Q: What does DFT-r2SCAN give for BaPd5Au7 [Imm2]?
A: The N(E_F) is 0.41 per eV per atom.

Task: estimate the DFT-r2SCAN result for Zr2Ir2Sn [P4/mbm].
Answer: N(E_F) 0.21 per eV per atom

Q: What does DFT-r2SCAN give for Sr2Ga2Al3 [C2/m]?
A: The N(E_F) is 0.40 per eV per atom.

Q: What does DFT-r2SCAN give for Hf3PdAu2Al3 [P-62m]?
A: The N(E_F) is 0.27 per eV per atom.

Task: estimate the DFT-r2SCAN result for LaFeSi2 [R-3m].
Answer: N(E_F) 0.49 per eV per atom

Q: What does DFT-r2SCAN give for BaPt2Zn4 [P42/mnm]?
A: The N(E_F) is 0.27 per eV per atom.

Q: What does DFT-r2SCAN give for Sc4C [P-3m1]?
A: The N(E_F) is 0.59 per eV per atom.

Task: estimate the DFT-r2SCAN result for RhPdAgIn [F-43m].
Answer: N(E_F) 0.19 per eV per atom

Q: What does DFT-r2SCAN give for U3NiRu2Al3 [P-62m]?
A: The N(E_F) is 0.41 per eV per atom.

Task: estimate the DFT-r2SCAN result for Sc2TaN3 [Pnma].
Answer: N(E_F) 0.25 per eV per atom

Q: What does DFT-r2SCAN give for BaSrAg [I4mm]?
A: The N(E_F) is 0.81 per eV per atom.

Q: What does DFT-r2SCAN give for Pd8SbP2 [C2/m]?
A: The N(E_F) is 0.32 per eV per atom.